Calculated properties

With r2SCAN, we obtain for an O atom (bonded to 2 In and 1 Ga; 3.87 Å from the defect) at an O vacancy holding one H (charge +1; as H on metal; the missing O was bonded to 2 In and 1 Ga; nearest metals Ga at 1.8 Å, In at 2.3 Å, In at 2.4 Å, Ga at 3.3 Å and Zn at 3.4 Å) in amorphous InGaZnO4 of low density (4.75 g/cm³) (remark: such values missed their lab check; a learned potential made the glass) an oxygen-17 quadrupolar coupling C_Q of 5.02 MHz and an EFG tensor asymmetry of 0.81.